Computed values

1. Ba(AsF6)F (P-1, #2): r²SCAN rms displacement along one axis at 298 K (Ba) 0.115 Å, rms displacement along one axis at 298 K (As) 0.109 Å, rms displacement along one axis at 298 K (F) 0.150 Å
2. fergusonite LuNbO4 (C2/c, #15): r²SCAN rms displacement along one axis at 298 K (Lu) 0.065 Å, rms displacement along one axis at 298 K (Nb) 0.062 Å, rms displacement along one axis at 298 K (O) 0.081 Å
3. BaLaBS4 (P21/m, #11): r²SCAN rms displacement along one axis at 298 K (Ba) 0.114 Å, rms displacement along one axis at 298 K (La) 0.102 Å, rms displacement along one axis at 298 K (B) 0.099 Å, rms displacement along one axis at 298 K (S) 0.108 Å
4. La2Cu2O5 (P42/m, #84): r²SCAN rms displacement along one axis at 298 K (La) 0.071 Å, rms displacement along one axis at 298 K (Cu) 0.073 Å, rms displacement along one axis at 298 K (O) 0.083 Å
5. Ba2Cu2NiF12 (P-1, #2): r²SCAN+U rms displacement along one axis at 298 K (Ba) 0.101 Å, rms displacement along one axis at 298 K (Cu) 0.081 Å, rms displacement along one axis at 298 K (Ni) 0.081 Å, rms displacement along one axis at 298 K (F) 0.111 Å
6. Gd2Si2O7 (P21/c): r²SCAN rms displacement along one axis at 298 K (Gd) 0.074 Å, rms displacement along one axis at 298 K (Si) 0.067 Å, rms displacement along one axis at 298 K (O) 0.096 Å
7. CaMnOSe (Cmc21, #36): r²SCAN rms displacement along one axis at 298 K (Ca) 0.099 Å, rms displacement along one axis at 298 K (Mn) 0.109 Å, rms displacement along one axis at 298 K (O) 0.098 Å, rms displacement along one axis at 298 K (Se) 0.100 Å
8. Ga2Al2GeO8 (C2/m, #12): r²SCAN rms displacement along one axis at 298 K (Ga) 0.059 Å, rms displacement along one axis at 298 K (Al) 0.059 Å, rms displacement along one axis at 298 K (Ge) 0.055 Å, rms displacement along one axis at 298 K (O) 0.068 Å
9. SrNb2O4 (Pbcm): r²SCAN rms displacement along one axis at 298 K (Sr) 0.075 Å, rms displacement along one axis at 298 K (Nb) 0.049 Å, rms displacement along one axis at 298 K (O) 0.067 Å
10. olivine-type LiCoAsO4: r²SCAN+U rms displacement along one axis at 298 K (Li) 0.143 Å, rms displacement along one axis at 298 K (Co) 0.076 Å, rms displacement along one axis at 298 K (As) 0.069 Å, rms displacement along one axis at 298 K (O) 0.090 Å
11. Ba2RhO3F (P4/nmm, #129): r²SCAN rms displacement along one axis at 298 K (Ba) 0.084 Å, rms displacement along one axis at 298 K (Rh) 0.067 Å, rms displacement along one axis at 298 K (O) 0.096 Å, rms displacement along one axis at 298 K (F) 0.131 Å
12. Ba6Y2W3O18 (R-3m): r²SCAN rms displacement along one axis at 298 K (Ba) 0.089 Å, rms displacement along one axis at 298 K (Y) 0.060 Å, rms displacement along one axis at 298 K (W) 0.058 Å, rms displacement along one axis at 298 K (O) 0.103 Å
13. Zr2FeNiSb2 (R3m): r²SCAN rms displacement along one axis at 298 K (Zr) 0.063 Å, rms displacement along one axis at 298 K (Fe) 0.062 Å, rms displacement along one axis at 298 K (Ni) 0.070 Å, rms displacement along one axis at 298 K (Sb) 0.063 Å
14. LaPtAlO6 (P312, #149): r²SCAN rms displacement along one axis at 298 K (La) 0.091 Å, rms displacement along one axis at 298 K (Pt) 0.063 Å, rms displacement along one axis at 298 K (Al) 0.076 Å, rms displacement along one axis at 298 K (O) 0.092 Å
15. Cs2LiLa(BO3)2 (Pbcm, #57): r²SCAN rms displacement along one axis at 298 K (Cs) 0.141 Å, rms displacement along one axis at 298 K (Li) 0.114 Å, rms displacement along one axis at 298 K (La) 0.084 Å, rms displacement along one axis at 298 K (B) 0.098 Å, rms displacement along one axis at 298 K (O) 0.121 Å
16. Ba2GeSe4 (Ama2, #40): r²SCAN+rVV10 rms displacement along one axis at 298 K (Ba) 0.148 Å, rms displacement along one axis at 298 K (Ge) 0.117 Å, rms displacement along one axis at 298 K (Se) 0.132 Å
17. K4Mo2O6S2·3H2O (C2/c): r²SCAN rms displacement along one axis at 298 K (K) 0.168 Å, rms displacement along one axis at 298 K (Mo) 0.136 Å, rms displacement along one axis at 298 K (O) 0.178 Å, rms displacement along one axis at 298 K (H) 0.217 Å, rms displacement along one axis at 298 K (S) 0.168 Å
18. GdAlO3 (R-3c): r²SCAN rms displacement along one axis at 298 K (Gd) 0.069 Å, rms displacement along one axis at 298 K (Al) 0.055 Å, rms displacement along one axis at 298 K (O) 0.078 Å
19. Zn2SeS (P3m1): r²SCAN rms displacement along one axis at 298 K (Zn) 0.107 Å, rms displacement along one axis at 298 K (Se) 0.093 Å, rms displacement along one axis at 298 K (S) 0.092 Å
20. CaCu2Ge2 (I4/mmm, #139): r²SCAN rms displacement along one axis at 298 K (Ca) 0.091 Å, rms displacement along one axis at 298 K (Cu) 0.104 Å, rms displacement along one axis at 298 K (Ge) 0.089 Å
21. BaCdAsF (P4/nmm): r²SCAN rms displacement along one axis at 298 K (Ba) 0.102 Å, rms displacement along one axis at 298 K (Cd) 0.111 Å, rms displacement along one axis at 298 K (As) 0.100 Å, rms displacement along one axis at 298 K (F) 0.115 Å
22. ordered InAs0.75P0.25 (Pmm2, #25): r²SCAN+rVV10 rms displacement along one axis at 298 K (In) 0.110 Å, rms displacement along one axis at 298 K (As) 0.102 Å, rms displacement along one axis at 298 K (P) 0.100 Å
23. CuB4O7 (Cmcm): r²SCAN rms displacement along one axis at 298 K (Cu) 0.063 Å, rms displacement along one axis at 298 K (B) 0.057 Å, rms displacement along one axis at 298 K (O) 0.059 Å
24. Bi2FeSnO6 (P21/c, #14): r²SCAN+U rms displacement along one axis at 298 K (Bi) 0.085 Å, rms displacement along one axis at 298 K (Fe) 0.081 Å, rms displacement along one axis at 298 K (Sn) 0.064 Å, rms displacement along one axis at 298 K (O) 0.093 Å
25. Nd2TeS2 (P-3m1): r²SCAN+rVV10 rms displacement along one axis at 298 K (Nd) 0.096 Å, rms displacement along one axis at 298 K (Te) 0.098 Å, rms displacement along one axis at 298 K (S) 0.098 Å
26. K3Ta3Si2O13 (P-62m, #189): r²SCAN rms displacement along one axis at 298 K (K) 0.121 Å, rms displacement along one axis at 298 K (Ta) 0.066 Å, rms displacement along one axis at 298 K (Si) 0.061 Å, rms displacement along one axis at 298 K (O) 0.094 Å
27. Na4BiPu3S8 (R-3m): r²SCAN rms displacement along one axis at 298 K (Na) 0.140 Å, rms displacement along one axis at 298 K (Bi) 0.098 Å, rms displacement along one axis at 298 K (Pu) 0.089 Å, rms displacement along one axis at 298 K (S) 0.100 Å
28. Ac2BiIrO8 (P-1): r²SCAN rms displacement along one axis at 298 K (Bi) 0.070 Å, rms displacement along one axis at 298 K (Ac) 0.078 Å, rms displacement along one axis at 298 K (Ir) 0.065 Å, rms displacement along one axis at 298 K (O) 0.095 Å
29. ordered BaW0.5Mo0.5O4 (I-4, #82): r²SCAN rms displacement along one axis at 298 K (Ba) 0.097 Å, rms displacement along one axis at 298 K (W) 0.091 Å, rms displacement along one axis at 298 K (Mo) 0.092 Å, rms displacement along one axis at 298 K (O) 0.122 Å
30. Ca3Ag2Al7 (R-3m, #166): r²SCAN rms displacement along one axis at 298 K (Ca) 0.094 Å, rms displacement along one axis at 298 K (Ag) 0.102 Å, rms displacement along one axis at 298 K (Al) 0.091 Å
31. BaAg4Te3 (P4/mmm, #123): r²SCAN+rVV10 rms displacement along one axis at 298 K (Ag) 0.212 Å, rms displacement along one axis at 298 K (Ba) 0.157 Å, rms displacement along one axis at 298 K (Te) 0.171 Å
32. GeSb2Te4 (Pbam, #55): r²SCAN+rVV10 rms displacement along one axis at 298 K (Ge) 0.141 Å, rms displacement along one axis at 298 K (Sb) 0.158 Å, rms displacement along one axis at 298 K (Te) 0.149 Å